First-principles data

Calculations on DyCsSe$_{2}$ (R-3m) with AM05+U (remark: doubtful: the run may have ended in a false, metastable or unconverged electronic or spin state) yield a magnetic moment per atom of 1.2 μB/atom. Calculations on Sc$_{3}$TiN$_{2}$ (P6$_{3}$/mmc) (external pressure of 6 GPa) with HSE06 yield a DOS within ~0.4 eV of E$_{F}$ of 0.317 states/eV per atom. With HSE06, we obtain for YbScRh2Te2 (P-4m2) (+1% biaxial strain in the (001) plane) a DOS within ~0.2 eV of E$_{F}$ of 0.384 states/eV per atom. With evGW0@r2SCAN, we obtain for LaYAl$_{2}$O$_{6}$ (P-3m1) a calculated direct band gap of 5.776 eV and a median optical transition energy of 12.12 eV. Calculations on Ca$_{3}$HfCrO$_{7}$ (I4mm) with MACE-MPA-0 (machine-learned potential) yield an atomic volume of 13 A^3/atom. Calculations on Li$_{7}$Cu (Fmmm) with HSE06 yield an E$_{f}$ of 0.0 eV/atom. With PBEsol, we obtain for NbVN$_{2}$ (Imm2) a calculated E$_{g}$ of 0.0 eV. Calculations on GaAsO$_{3}$ (R3m) with r2SCAN+D3(BJ) yield a lowest optical phonon frequency at Γ (imaginary shown as negative) of 218.0 cm^-1, a mean electronic dielectric constant ε$_{∞}$ of 3.843, a zero-frequency electronic refractive index (directional average) of 1.960 and a signed birefringence (n$_{ε}$ − n$_{ω}$) of -0.059. With r2SCAN, we obtain for YSc4AlN6 (P3m1) an average electron effective mass of 0.28 mₑ. With rVV10, we obtain for C$_{7}$H$_{5}$Br$_{2}$NO$_{2}$ (P-1) (under uniaxial strain of -3% in the [001] direction) a calculated E$_{g}$ of 2.6 eV. With SCAN, we obtain for Cu2GaAlO2Se2 (C2) (remark: doubtful: it includes the strain energy of another functional's geometry) an E$_{f}$ of -1.1 eV/atom. Calculations on HfZrS$_{3}$Te (P3m1) with vdW-DF-C09 yield a calculated E$_{g}$ of 0.0 eV. With HSE06, we obtain for MgHg$_{2}$STe$_{2}$ (Cm) an atomic volume of 31 A^3/atom. Calculations on LiFeF6 (R-3) with PBEsol yield a G$_{H}$ of 4.93 GPa, a VRH Young's modulus of 12.57 GPa, a single-crystal elastic constant C11 of 8.93 GPa, a single-crystal elastic constant C12 of 3.58 GPa, a single-crystal elastic constant C13 of 5.86 GPa and a single-crystal elastic constant C33 of 61.95 GPa. Calculations on Cu2Cr3TaS8 (R-3m) (spins parallel) with LDA yield a magnetic moment per atom of 0.5 μB/atom. Calculations on GaB$_{3}$N$_{3}$P (Imm2) with r2SCAN+D3(BJ) (remark: doubtful: it relaxed to a cell whose proportions differ from the given one's by over 8%) yield an E$_{f}$ of -0.4 eV/atom.